Q: What does r2SCAN meta-GGA give for Mg2Pd9Au (space group P4/mmm)?
A: The a-axis length is 3.940 Å and the unit-cell parameter c is 11.81 Å.

Q: What does r2SCAN meta-GGA give for a neutral native Ba interstitial in Ba5Ga5Sn (space group P-6m2) (33-atom cell)?
A: The greatest distance moved by any host atom is 0.976 Å.

Task: estimate the HSE06 hybrid DFT result for ScAg2In (space group Fm-3m).
Answer: electronic DOS in a window of about ±0.4 eV centered on the Fermi energy 0.310 states/eV per atom

Task: estimate the HSE06 hybrid DFT result for Lu substituting for Ta in TaMoN (space group P4/nmm) (1 in 8).
Answer: substitution energy -0.8 eV